| formula | space group | theory | remark | result |
|---|---|---|---|---|
| BaLaAl | Cmcm | r2SCAN meta-GGA | - | minimum Al–Al interatomic distance 2.70 Å; NN La–Al separation 3.31 Å; NN Ba–Al separation 3.58 Å |
| TaAu3 | P4/mmm | r2SCAN meta-GGA | metallic, and in good metals electrons carry most of the heat | electronic thermal conductivity from the Wiedemann–Franz law at 300 K 61 W/mK; B/G 4.16; compressional wave velocity 3.53 km/s; speed of sound (transverse waves) 1.51 km/s; average sound velocity 1.70 km/s; Debye temperature 196 K; minimum phonon thermal conductivity 0.54 W/mK |
| CaAgF<sub>5</sub> | P-1 | r2SCAN meta-GGA | - | NN Ag–F separation 1.93 Å; NN Ca–F separation 2.16 Å |
| NdIrGe | Pnma | r2SCAN meta-GGA | - | position of the reflectivity dip 540 nm; reflectivity at the bottom of the spectral dip 43 % |